First-principles data

- monoclinic AlLuNb<sub>2</sub>O<sub>8</sub> (Cm, No. 8): PBEsol (remark: doubtful) hole effective mass m<sub>h</sub>* harmonically averaged over directions 4.617 m0
- orthorhombic hafnium germanate (Cmmm, No. 65): mBJ hole effective mass m<sub>h</sub>* harmonically averaged over directions 1.944 m0
- monoclinic BiFO<sub>2</sub>Pb (P2<sub>1</sub>/m, No. 11): r²SCAN (remark: doubtful) hole effective mass m<sub>h</sub>* harmonically averaged over directions 1.962 m0
- trigonal Cd<sub>3</sub>Hg<sub>2</sub>S<sub>8</sub>Zn<sub>3</sub> (P3m1, No. 156): EV93 hole effective mass m<sub>h</sub>* harmonically averaged over directions 0.461 m0
- TlCdRhCl6 (P312): optB88-vdW hole effective mass m<sub>h</sub>* harmonically averaged over directions 1.923 m0, arithmetic mean of the Voigt and Reuss shear moduli 7.40 GPa, Hill-averaged Young's modulus 20.04 GPa, single-crystal elastic constant C11 44.73 GPa, single-crystal elastic constant C12 27.95 GPa
- ScTlGeBr6 (P312): GLLB-SC hole effective mass m<sub>h</sub>* harmonically averaged over directions 2.220 m0
- ordered GeS0.25Se0.25Te0.5 (R3m): HLE17 hole effective mass m<sub>h</sub>* harmonically averaged over directions 0.470 m0
- Y2VPO8 (I-4m2): PBEsol (remark: doubtful) hole effective mass m<sub>h</sub>* harmonically averaged over directions 4.392 m0